Calculated properties

1. hydrogen interstitial (H_i) in the vicinity of the Si(001)–SiO2 interface (structural model 2), 3.9 Å inside a-SiO2 from interface 1, H coordination number 1 (q = +1) and 1 (q = -1): HISS (remark: one site in one model; shallow levels aren't counted; its rebonding leaves an atom further out short of a bond; the defect moves or rebonds away from this site) energetically favored charge state with E_F at the VBM of silicon 1 e, q at E_F = E_CBM of Si -1 e
2. near-interfacial V_Si center in a HfSiO4-on-Si(001) stack, on the Si side, 4.6 Å from interface 1 (HfSiO4 on the top (001) face of Si), site with 4 Si nearest neighbors: HSE06 (remark: one site in one model; shallow levels aren't counted; a nearby site is lower; a lower state of another sort isn't counted) energetically favored charge state with E_F at the VBM of silicon 1 e, q at E_F = E_CBM of Si -2 e
3. a Si vacancy near the interface of Si2N2O on Si(001), 3.5 Å into the Si from interface 2, at a site bonded to 4 Si: r2SCAN (remark: one site in one model; shallow levels aren't counted; a nearby site is lower; a lower state of another sort isn't counted; includes a wider rearrangement of the stack; the carrier is trapped on other atoms nearby; its rebonding leaves an atom further out short of a bond) energetically favored charge state with E_F at the VBM of silicon 1 e, q at E_F = E_CBM of Si -2 e
4. near-interfacial V_Si center in a Si4O5N2-on-Si(001) stack, distance from interface 1 into the Si: 3.4 Å: HSE06 (remark: one site in one model; shallow levels aren't counted; a nearby site is lower; a lower state of another sort isn't counted; a broken-symmetry spin state) energetically favored charge state with E_F at the VBM of silicon 1 e, q at E_F = E_CBM of Si -1 e
5. an O vacancy with 2 N in place of 2 O beside it near the interface of Al2O3 on Si(001), 0.2 Å into the amorphous Al2O3 from interface 1, the upper (001) face of Si against Al2O3: TASK (remark: one site in one model; shallow levels aren't counted; includes a wider rearrangement of the stack; its rebonding leaves an atom further out short of a bond) energetically favored charge state with E_F at the VBM of silicon 1 e, q at E_F = E_CBM of Si -2 e